DFT-r2SCAN predicts that RbIO3 [R3m] has a heat of formation of -1.05 eV/atom.